{"formula": "(110)-oriented cubic GaPd7 surface", "sg": "Fm-3m, cubic", "xc": "r2SCAN meta-GGA", "vacuum work function [eV]": 4.74}
{"formula": "(010)-oriented orthorhombic CdAu5Sc6 surface", "sg": "Cmmm, orthorhombic", "xc": "r2SCAN meta-GGA", "vacuum work function [eV]": 3.67}
{"formula": "(010)-oriented orthorhombic AlFe5Si4 surface", "sg": "P212121, orthorhombic", "xc": "r2SCAN meta-GGA", "vacuum work function [eV]": 4.43}
{"formula": "(10-12)-oriented Ni2In-type GaNiMn surface", "xc": "r2SCAN meta-GGA", "vacuum work function [eV]": 4.52}
{"formula": "(301)-oriented orthorhombic CoLa3Si2 surface", "sg": "Pnma, orthorhombic", "xc": "r2SCAN meta-GGA", "vacuum work function [eV]": 2.93}
{"formula": "A15 Nb3Ge", "sg": "Pm-3n", "case": "(100) surface", "xc": "r2SCAN meta-GGA", "vacuum work function [eV]": 3.75}
{"formula": "ThCu2Sn", "sg": "P63/mmc", "case": "(10-12) surface", "xc": "r2SCAN meta-GGA", "vacuum work function [eV]": 3.65}
{"formula": "(0001)-oriented delta-Al3Ni2 surface", "case": "no spin", "xc": "r2SCAN meta-GGA", "vacuum work function [eV]": 4.39}
{"formula": "(010)-oriented orthorhombic Ti2HfC3 surface", "sg": "Immm, orthorhombic", "xc": "r2SCAN meta-GGA", "vacuum work function [eV]": 4.41}
{"formula": "(130)-oriented orthorhombic PdNi2Sc6 surface", "sg": "Immm, orthorhombic", "case": "no spin", "xc": "r2SCAN meta-GGA", "vacuum work function [eV]": 3.40}
{"formula": "(103)-oriented monoclinic Bi2Pd2Sr surface", "sg": "P21/m, monoclinic", "xc": "r2SCAN meta-GGA", "vacuum work function [eV]": 3.83}
{"formula": "Zr2S3", "sg": "C2/m", "case": "(10-1) surface", "xc": "DFT (PBEsol)", "vacuum work function [eV]": 4.15}
{"formula": "(11-2)-oriented monoclinic ZnPtY2 surface", "sg": "P21/m, monoclinic", "xc": "r2SCAN meta-GGA", "vacuum work function [eV]": 3.42}
{"formula": "(130)-oriented orthorhombic CdY3N surface", "sg": "Imma, orthorhombic", "xc": "r2SCAN meta-GGA", "vacuum work function [eV]": 2.92}
{"formula": "(11-1)-oriented monoclinic Nb2ZrC2 surface", "sg": "C2/c, monoclinic", "xc": "r2SCAN meta-GGA", "vacuum work function [eV]": 3.16}
{"formula": "(001)-oriented orthorhombic RuSc3C4 surface", "sg": "Immm, orthorhombic", "xc": "r2SCAN meta-GGA", "vacuum work function [eV]": 2.16}